First-principles data

MACE-MPA-0+D3(BJ) (machine-learned potential) run on ordered ZnS₀.₂₅Se₀.₅Te₀.₂₅ in No. 25 finished: minimum optical phonon frequency ω_min at the Γ point (imaginary modes negative) = 40.85 1/cm
PBEsol run on Ba₄GeP in No. 123 finished: minimum optical phonon frequency ω_min at the Γ point (imaginary modes negative) = 32.09 1/cm
rVV10 run on 2H-vanadium ditelluride finished: minimum optical phonon frequency ω_min at the Γ point (imaginary modes negative) = 21.26 1/cm
PBEsol run on LaSc2Ga3 in P4/mmm, -0.8% biaxial strain in the (001) plane finished: minimum optical phonon frequency ω_min at the Γ point (imaginary modes negative) = 80.05 1/cm